Calculated properties

According to r²SCAN, In$_4$Ag$_2$Ba$_3$ (C2/m, no. 12) has a barium 5d density of states at the Fermi energy per eV per barium atom of 0.60, a silver 4d density of states at the Fermi energy per eV per silver atom of 0.054, an indium 5s density of states at the Fermi energy per eV per indium atom of 0.052 and an indium 5p density of states at the Fermi energy per eV per indium atom of 0.85.
At the r²SCAN level, Co2HfGa (P4/mmm) shows a cobalt 3d density of states at the Fermi energy per eV per cobalt atom of 0.22, a hafnium 5d density of states at the Fermi energy per eV per hafnium atom of 0.30, a gallium 4s density of states at the Fermi energy per eV per gallium atom of 0.026 and a gallium 4p density of states at the Fermi energy per eV per gallium atom of 0.11.